First-principles data

Calculations on Lu2Ti2O7 (C2/m) with PBEsol yield a bulk modulus of 135 GPa.
With PBEsol, we obtain for CrTiZr$_2$Hf$_4$N$_4$ (Imm2, orthorhombic) a net moment of 0.0 μB/atom.
Calculations on Ru$_2$VSi (P4/mmm, tetragonal) with LDA yield an elastic constant C13 of 225.1 GPa, an elastic constant C33 of 424.8 GPa, an elastic constant C44 of 141.1 GPa, a Poisson's ratio (Hill average) of 0.301, a longitudinal speed of sound in a polycrystal of 7.108 km/s and a transverse speed of sound in a polycrystal of 3.790 km/s.
Calculations on Al4BiSb3 (I4mm) with rVV10 yield a density of 4.952 g/cm³, a mean distance to the nearest neighbour of 2.811 Å, a lattice constant a of 6.106 Å, a lattice constant c of 12.27 Å and a mean distance from the Al site to its 12 nearest neighbours of 3.398 Å.
With PBEsol, we obtain for Ru$_3$Nb (Pmm2, orthorhombic) (on the lattice of MoRu3) a density of states within about 0.2 eV of the Fermi level of 1.089 states/eV per atom, a mean Fermi velocity of 3.719 10⁵ m/s, a Drude plasma energy (mean over directions) of 6.432 eV and a resistivity times mean free path, ρλ (mean over directions) of 5.745 10⁻¹⁶ Ω m².
With PBEsol, we obtain for WV (Cmmm, orthorhombic) a volume of 14 Å³/atom.
With evGW0@r2SCAN, we obtain for 3R-MoTe2 (R3m) a theoretical band gap of 1.1 eV. In experiments on MoTe2 (P63/mmc), the band gap is 1.0 eV (single crystal, resistivity versus temperature).
Calculations on NbCuO$_3$ (C2/m, monoclinic) with GW (G0W0@r2SCAN) yield a theoretical band gap of 2.4 eV. Experiment gives it a band gap of 2.0 eV (monoclinic).
With PBEsol+DMFT, we obtain for IrPd$_7$ (Fm$\bar{3}$m, cubic) a largest lasting moment of a d shell in the paramagnet of 0.070 μB, a largest instantaneous moment of a d shell of 0.723 μB and a mass enhancement of the quasiparticles of 1.099.
With HSE06, we obtain for Bi$_2$Ru$_2$ZrHf (P$\bar{4}$m2, tetragonal) (on the lattice of HfZrRu2Sb2) a theoretical band gap of 0.0 eV.
With r²SCAN, we obtain for MnAl5 (P-62m) (+1% biaxial strain in the (0001) plane) a lattice constant a of 4.704 Å, a lattice constant c of 4.464 Å, a density of 3.685 g/cm³, a mean distance to the nearest neighbour of 2.633 Å, a shortest distance from Mn to its first shell of neighbours of 2.678 Å and a longest distance from Mn to its first shell of neighbours of 2.716 Å.
With r²SCAN, we obtain for CuCdMg$_2$S$_4$ (R3m, rhombohedral) a volume of 18 Å³/atom.
Calculations on Ga$_2$InSe$_2$ (R3m, rhombohedral) with LDA yield a volume of 22 Å³/atom.
Calculations on TiHf$_3$C$_2$Si$_2$ (P3m1, trigonal) with HSE06 (remark: doubtful: it includes the strain energy of another functional's geometry) yield an energy of formation of -0.8 eV/atom.
Calculations on BiAuBa$_2$ (Fm$\bar{3}$m, cubic) (on the lattice of Ba2AuSb) with GW (G0W0@r2SCAN) yield a theoretical smallest direct gap of 1.308 eV.
With PBEsol, we obtain for CGe$_8$Si$_3$ (P3m1, trigonal) a bulk modulus of 81 GPa.
With r2SCAN+SOC, we obtain for V$_2$TiW$_3$C$_6$ (P3m1, trigonal) a volume of 10 Å³/atom.
With PBEsol, we obtain for AgAlS2 (P3m1) (-2.4% biaxial strain in the (11-20) plane, other dimensions held) an energy relative to the unstrained cell of 15.56 meV/atom and a mean in-plane stress, positive in tension of -6.095 GPa.
Calculations on GaCa$_3$N$_3$ (P4/mmm, tetragonal) with HSE06 yield a bulk modulus of 76 GPa.
Calculations on NiPdBaSi (R3m, rhombohedral) (on the lattice of BaPdNiGa) with r²SCAN yield a mean distance to the nearest neighbour of 2.664 Å and a mean distance from the Si site to its 6 nearest neighbours of 2.517 Å.
With PBEsol, we obtain for TaMg$_2$N$_3$ (Cmc2$_1$, orthorhombic) a theoretical smallest direct gap of 3.100 eV.
Calculations on HfZr3Ag8 (Immm) (on the lattice of HfZr3Pd8) with PET-OMAD-S (machine-learned potential) (remark: without LO-TO splitting) yield a top optical phonon of 231 cm-1.
Calculations on CaZnTa2N2O4 (I-42m) with DSH yield a theoretical band gap of 2.5 eV.
With r²SCAN, we obtain for Sr2AlTaO6 (C2/m) (remark: doubtful) a mean electron mass of 0.84 m_e.